First-principles data

copper indium telluride (CuInTe₂) [Pmn2₁] by HSE06 (remark: doubtful: it includes the strain energy of another functional's geometry) → heat of formation -0.4 eV/atom [measured: CuInTe2 (I-42d): formation enthalpy -107.1 kJ/mol]
TaVC2 [Pmmn] by r2SCAN → heat of formation -0.6 eV/atom